With r2SCAN+rVV10, we obtain for initially clean Al(100) after adsorption of 9.4 Cl atoms per nm² (1.27 nm² cell) (remark: a rebuilt layer, which a real surface needn't reach; from a provisional projection) a mean Cl-Al ICOHP (added Cl bonded to 1 Al) of -7.27 eV and a mean Cl-Al bond order ICOBI (added Cl bonded to 1 Al) of 0.93.